Zn4Cu2AuPt (Pmmm, orthorhombic)
functional: DFT-PBEsol
V/N: 13.6 A^3/atom

GeSiO4 (P21), +3% uniaxial strain along [100], other dimensions held
functional: HSE06@PBE
computed minimum direct energy gap: 5.877 eV